Simulation summary

When a (1 0 0)-oriented orthorhombic CaPdCd surface (Pnma, #62) (10.8 Å film) is calculated with HSEsol, the WF is 3.98 eV.
We ran DFT (r2SCAN) on a (110) slab of Fe₄Ir (about 9 Å thick ({310} on the underlying cubic axes), with Mo for the outermost Fe) and found that its WF is 3.86 eV.
When a (1 0 0)-oriented triclinic Au₄InSi surface (P-1, #2) (4.5 Å film) is calculated with SG4, the WF is 4.47 eV.
We ran PBEsol+SOC on a (0001) slab of Pt₃Au₂ (about 12 Å thick ({111} on the underlying cubic axes), with Cu for the outermost Pt) (remark: doubtful) and found that its WF is 4.78 eV.